Computed values

Calculations on Y3InO (I4/mmm) with DFT-r2SCAN yield an average QTAIM charge of Y of 1.29 e, an average QTAIM charge of In of -2.24 e and an average QTAIM charge of O of -1.55 e. Calculations on Pa2Np2S7 (Cm) with DFT-r2SCAN yield an average QTAIM charge of Pa of 2.24 e, an average QTAIM charge of Np of 1.85 e and an average QTAIM charge of S of -1.17 e. With r2SCAN+rVV10, we obtain for Ra2SrN2 (P-3m1) an average QTAIM charge of Ra of 1.06 e, an average QTAIM charge of Sr of 1.47 e and an average QTAIM charge of N of -1.80 e. Calculations on Ca5Mg6 (C2/m) with DFT-r2SCAN yield an average QTAIM charge of Ca of 1.17 e and an average QTAIM charge of Mg of -0.97 e. Calculations on PtSi3P2 (P1) with DFT-r2SCAN yield an average QTAIM charge of Pt of -1.27 e, an average QTAIM charge of Si of 1.36 e and an average QTAIM charge of P of -1.41 e. Calculations on LiLa2VO6 (P-1) with DFT-r2SCAN yield an average QTAIM charge of Li of 0.89 e, an average QTAIM charge of La of 2.16 e, an average QTAIM charge of V of 2.23 e and an average QTAIM charge of O of -1.24 e. With r2SCAN+rVV10, we obtain for C12H10O2S2 (P21/c) an average QTAIM charge of C of 0.07 e, an average QTAIM charge of H of 0.09 e, an average QTAIM charge of O of -1.20 e and an average QTAIM charge of S of 0.33 e. Calculations on C10H8ClN3O2 (P-1) with r2SCAN+rVV10 yield an average QTAIM charge of C of 0.33 e, an average QTAIM charge of H of 0.13 e, an average QTAIM charge of O of -1.02 e, an average QTAIM charge of N of -0.69 e and an average QTAIM charge of Cl of -0.25 e. Calculations on C10H11CrNO2 (P21/m) with r2SCAN+rVV10 yield an average QTAIM charge of N of -1.38 e, an average QTAIM charge of H of 0.07 e, an average QTAIM charge of Cr of 1.26 e, an average QTAIM charge of C of 0.18 e and an average QTAIM charge of O of -1.25 e. Calculations on SrPd2Sb (R-3m) with DFT-r2SCAN yield an average QTAIM charge of Sr of 1.44 e, an average QTAIM charge of Pd of -0.63 e and an average QTAIM charge of Sb of -0.18 e. With r2SCAN+rVV10, we obtain for Rb2Pb2Te3 (C2/c) an average QTAIM charge of Rb of 0.79 e, an average QTAIM charge of Pb of 0.67 e and an average QTAIM charge of Te of -0.97 e. Calculations on Sc2MgAu4In (R-3m) with DFT-r2SCAN yield an average QTAIM charge of Sc of 1.66 e, an average QTAIM charge of Mg of 1.61 e, an average QTAIM charge of Au of -1.34 e and an average QTAIM charge of In of 0.43 e.